Simulation summary

Compound	Symmetry	Case	Method	Remark	Result
Ga2AlAsSb2	Cm	-	PBE	-	calculated gap between the highest occupied and lowest unoccupied levels 0.045 eV
SiGe7	Cmm2	Mn substituting for Ge (site 4 of 4), under -1% of biaxial strain in the (110) plane, 1 in 28	HSEsol	doubtful: the moment doesn't fit the electron count, so bands are partly filled on this k-mesh	calculated gap between the highest occupied and lowest unoccupied levels 0.000 eV; net spin magnetic moment per cell 3.745 Bohr magnetons; maximum spin magnetic moment on a single atom 3.935 Bohr magnetons
In3Ga3As4Sb2	P1	-	PW91	-	calculated gap between the highest occupied and lowest unoccupied levels 0.000 eV
In4PAs3	I-42m	neutral As vacancy (site 2 of 2), 32-atom cell	PBEsol	-	calculated gap between the highest occupied and lowest unoccupied levels 0.000 eV